DFT results

## h-BN (space group P63/mmc), Be on B's site next to N on B's site, at the measured lattice, charge -1
r²SCAN results
remark: such values missed their lab check, which had only other elements
B 1s initial-state CLS (binding-energy scale, perfect-crystal reference) of one atom at a distance of 2.1 Å from the defect centre: -1.24 eV
B 1s initial-state CLS (binding-energy scale, perfect-crystal reference) of one atom at a distance of 2.2 Å from the defect centre: -1.20 eV
initial-state B 1s core-level binding-energy shift relative to the perfect crystal, averaged over 2 atoms 3.3 Å from the defect center: -0.66 eV
initial-state B 1s core-level binding-energy shift relative to the perfect crystal, averaged over 2 atoms 3.4 Å from the defect center: -1.38 eV
B 1s initial-state CLS (binding-energy scale, perfect-crystal reference) of one atom at a distance of 3.7 Å from the defect centre: -0.64 eV
B 1s initial-state CLS (binding-energy scale, perfect-crystal reference) of one atom at a distance of 3.8 Å from the defect centre: -1.34 eV